Simulation summary

A Zn atom (bonded to 5 O; 3.95 Å from the defect) at an O vacancy holding one H (charge -1; as H on metal; the missing O was bonded to 2 In, 1 Ga and 1 Zn; nearest metals Zn at 1.8 Å, Ga at 1.9 Å, In at 2.0 Å, In at 2.6 Å and In at 3.8 Å) in amorphous InGaZnO4 of low density (5.24 g/cm³) was studied in LAK on r2SCAN geometries (remark: such values missed their lab check; a learned potential made the glass; it may ionize in a larger cell; metals trap two of the electrons, and in HSE06 such forms are almost never as stable as charge +1), where its nuclear quadrupole coupling constant C_Q of ⁶⁷Zn equals 8.9 MHz.